[r²SCAN on HSE06 geometries] 4H-SiC in P63mc, S on C's site next to a vacancy of Si, 4H polytype, charge +1, spin 3/2, on the hexagonal site of Si and the quasi-cubic site of C, about Cs symmetry, nucleus: C with 4 Si at 1.88 to 1.89 Å, 2.91 Å from the atom with the most spin, mean of 2 alike (remark: a state with opposed spins is lower; the ground state is unsure; in a test radical the isotropic part was over 25% off the all-electron value): ¹³C isotropic hyperfine parameter a_iso = 7.57 MHz, anisotropic ¹³C HFC A_aniso (A∥ = A_iso + 2A_aniso) = 1.91 MHz